hexagonal Pb2SnCl6 (No. 189) by vdW-DF-cx => formation energy -1.24 eV/atom